We ran r2SCAN+U+rVV10 on VSnGa2O4 in C2/m, no. 12 and found that its mass density is 5.33 g/cm³, its decomposition energy (negative if stable) is 193 meV atom⁻¹ and its N(E_F) is 0.24 per eV per atom.
We ran r2SCAN+U on Mn3SiO8 in C2/m, no. 12 and found that its largest site-resolved magnetic moment is 2.54 μ_B, its μ_0M is 0.00 T and its lowest energy among non-FM spin configurations, referenced to FM is -22 meV per magnetic atom.
We ran HSE06 on Al3InAs4 in P-43m, no. 215 and found that its V/N is 24.2 A^3/atom.
We ran r²SCAN on Ca3TiRh4Sn12 in P42/mcm and found that its mass density is 7.20 g/cm³, its decomposition energy (negative if stable) is 53 meV atom⁻¹, its energy of cohesion is 4.08 eV/atom and its N(E_F) is 0.33 per eV per atom.
We ran r²SCAN on W3O5 in Pnma, no. 62 and found that its mass density is 10.20 g/cm³, its decomposition energy (negative if stable) is 91 meV atom⁻¹ and its energy of cohesion is 6.64 eV/atom.
When Nb2Ba3O7 in I4/mmm, no. 139 is calculated with PBEsol+DMFT at 600 K, paramagnetic, the effective mass enhancement from dynamical mean-field theory is 1.28, the DMFT electronic specific heat coefficient per formula unit is 9.6 mJ/(mol K²), the largest instantaneous local magnetic moment along one axis from DMFT is 1.49 μ_B, the largest long-time local moment (z component, paramagnetic DMFT) is 0.21 μ_B and the DMFT gap in the paramagnetic phase is 0.0 eV.
When ScFe2F9 in P-3m1, no. 164 is calculated with r2SCAN+U, the E_form is -3.17 eV/atom.
We ran PBEsol+DMFT at 600 K with a fixed double counting on Ti2Cr3Ge4 in Pnma (double counting: fixed, bands: pbesol, kelvin: 600) and found that its magnetic-ion PDOS normalized to the total DOS at the poorer DMFT gap edge (0 when the gap is absent or determined by a wide band) is 0.00 %.